Calculations on trigonal Hf4MoS8Te2 (P3m1, #156) with HSE yield a computed band gap of 0.0 eV.
Calculations on trigonal Zn2In2S2Se3 (P-3m1, #164) with HSE06+D3(BJ) yield a computed band gap of 1.3 eV.
Calculations on cubic YCu7O12 (Im-3, #204) with r²SCAN yield a computed band gap of 0.0 eV.
Calculations on an atomically thin sheet of WSnSeS3 (cell parameters taken from WReSeS3) with r²SCAN yield a computed band gap of 0.0 eV.
Calculations on monoclinic Cd2Hg3S2Se3 (Cm, #8) ((100)-plane biaxial strain: -3.6%, cell clamped out of plane) with B1WC yield a computed band gap of 0.6 eV.
Calculations on SrCuSb (P63/mmc) with HSE yield a computed band gap of 0.5 eV.
Measurements on HfSe2 (P-3m1) find a band gap of 1.1 eV. With HSE06+D3(BJ), we obtain for orthorhombic hafnium(IV) selenide (HfSe2) (Pnma, #62) a computed band gap of 0.5 eV.
With HSE, we obtain for tetragonal Zr5Ru4In (P4/mmm, #123) (uniaxial strain ε = +2.4% along [100]) a computed band gap of 0.0 eV.
Calculations on monoclinic C7H3IN4 (P21, #4) (at 4.5 GPa) with BEEF-vdW yield a computed band gap of 2.0 eV.
Calculations on K2Cu (P6/mmm) with rMS-RPBEl yield a computed band gap of 0.0 eV.
Calculations on MgCdHg2Se4 (P3m1) with MS2 (remark: doubtful: the gap is so narrow that the bands may be crossed or inverted) yield a computed band gap of 0.0 eV.
Calculations on LaSn (Cmcm) (+4.5% shear strain between [100] and [010]) with HSE yield a computed band gap of 0.0 eV.
Calculations on tetragonal InScAl2N4 (I-4m2, #119) (cell parameters taken from YScAl2N4) with HSE yield a computed band gap of 2.8 eV.
Calculations on monoclinic Ba2LuBiO6 (C2/m, #12) with LDA yield a computed band gap of 1.9 eV.
With evGW0@r2SCAN, we obtain for HgCr2O4 (I41/amd) (-2% biaxial strain in the (100) plane) a computed band gap of 1.8 eV.
Calculations on monoclinic Ag6Ge2O7 (P21, #4) (uniaxial strain ε = +2% along [001]) with HISS yield a computed band gap of 1.9 eV.
Calculations on CoCu (Pm-3m) with optB88-vdW yield a computed band gap of 0.0 eV.
Calculations on D023 MnPd3 with HSE (remark: not the ground state) yield a computed band gap of 0.0 eV.
With SCAN, we obtain for Ta4Ti5 (I4/mmm) a computed band gap of 0.0 eV.
With B3PW91, we obtain for orthorhombic Si2GeSn (Pmm2, #25) ((001) plane strained biaxially by +4.5%) a computed band gap of 0.8 eV.
With GW (G0W0 from r2SCAN), we obtain for triclinic NiTa2Cl12 (P-1, #2) (uniaxial strain ε = -2.4% along [100]) a computed band gap of 4.1 eV.
With HSE, we obtain for tetragonal CrPd8 (I4/mmm, #139) (opposite spins on successive (101) layers) a computed band gap of 0.0 eV.
With LDA, we obtain for monoclinic C28H16N2 (C2/c, #15) (at 6 GPa) a computed band gap of 1.3 eV.
Calculations on AgGaSe2O8 (C2/m) (+3.6% uniaxial strain along [001], other dimensions held) with HLE17 yield a computed band gap of 2.7 eV.
With GGA-PBEsol, we obtain for tetragonal TaNi6Cd (P4/mmm, #123) ((001) plane strained biaxially by -3%) a computed band gap of 0.0 eV.
In the lab, unstrained SiC (15R, R3m) shows a band gap of 3.02 eV (0 K, indirect). Calculations on 15R-SiC (R3m) (+1.5% shear strain between [11-20] and [1-100]) with HSE yield a computed band gap of 2.7 eV.
Calculations on tetragonal Y4CGa2 (I4/mmm, #139) with r²SCAN yield a computed band gap of 0.0 eV.
Calculations on monoclinic In3GaTa4O16 (C2, #5) (cell parameters taken from In3GaV4O16) with HSE yield a computed band gap of 5.7 eV.
Calculations on monoclinic HfPt2Se4Te2 (Cm, #8) ((001) plane strained biaxially by -1%) with SCAN+rVV10 (remark: doubtful: the gap is so narrow that the bands may be crossed or inverted) yield a computed band gap of 0.1 eV.
With mBJ, we obtain for monoclinic Ba3Sr2PbO6 (C2, #5) (cell parameters taken from Ba3Sr2CaO6) a computed band gap of 3.4 eV.
Calculations on Ti5Nb (Amm2) with GGA-PBEsol yield a computed band gap of 0.0 eV.
With r2SCAN-L, we obtain for monoclinic Cd3Hg2ZnTe6 (Cm, #8) ((001) plane strained biaxially by -3%) a computed band gap of 0.5 eV.